First-principles data

Q: What does DFT (r2SCAN) give for the point defect Mo_Ga in chromium gallium carbide MAX phase (1 out of 8) (remark: doubtful)?
A: The degree of spin polarisation around EF is 40.00 % and the maximum site-projected spin moment is 2.320 Bohr magnetons.

Q: What does rev-vdW-DF2 give for Pb substituting for Mg in antiperovskite MgCo3C (Pm-3m) (1 in 8)?
A: The degree of spin polarisation around EF is -19.64 % and the maximum site-projected spin moment is 0.339 Bohr magnetons.